Computed values

Within HSE06 on r²SCAN geometries, interstitial H (charge 0; as H on metal; nearest metals Zn at 1.7 Å, In at 1.9 Å, Ga at 2.8 Å, Zn at 2.8 Å and In at 2.9 Å) in amorphous InGaZnO4 (a-InGaZnO4) (remark: not checked against measurements; a learned potential made the glass; the structure isn't a minimum in HSE06; this form is never the stable one in HSE06) is found to have a standard deviation of the full EPR spectrum due to In, Ga and H hyperfine splittings of 21.0 mT, an overall ESR hyperfine broadening from In, Ga and H nuclei (standard deviation σ, single dominant nucleus excluded) of 14.5 mT and a spin PR (fraction of the ~170-atom supercell) of 0.052.
An O vacancy (charge +1; the missing O was bonded to 2 Ga and 1 Zn; nearest metals Ga at 1.9 Å, Ga at 1.9 Å, Zn at 2.8 Å, Ga at 3.2 Å and Ga at 3.3 Å) in amorphous In-Ga-Zn-O (In:Ga:Zn = 1:3:2) was studied in LAK on r²SCAN geometries (remark: not checked against measurements; a learned potential made the glass; this form is never the stable one in HSE06), where its standard deviation of the full EPR spectrum due to In, Ga and H hyperfine splittings equals 47.3 mT, its overall ESR hyperfine broadening from In, Ga and H nuclei (standard deviation σ, single dominant nucleus excluded) equals 23.9 mT and its spin PR (fraction of the ~170-atom supercell) equals 0.048.
Within HSE06 on r²SCAN geometries, an O vacancy (charge +1; the missing O was bonded to 3 Ga; nearest metals Ga at 1.7 Å, Ga at 1.8 Å, Ga at 2.1 Å, Ga at 3.1 Å and Ga at 3.1 Å) in amorphous Ga2O3 (a-Ga2O3) (remark: not checked against measurements; a learned potential made the glass; this form is never the stable one in HSE06) is found to have a standard deviation of the full EPR spectrum due to In, Ga and H hyperfine splittings of 100.8 mT, an overall ESR hyperfine broadening from In, Ga and H nuclei (standard deviation σ, single dominant nucleus excluded) of 13.4 mT and a spin PR (fraction of the ~180-atom supercell) of 0.030.